Calculations on cubic CaBeSi (calcium beryllium silicide) (F4̄3m) with DFT-PBEsol (remark: doubtful: the cell is unstable against strain in DFT) yield a stiffness matrix element C11 of 116.7 GPa, a stiffness matrix element C12 of 25.84 GPa and a stiffness matrix element C44 of -5.57 GPa.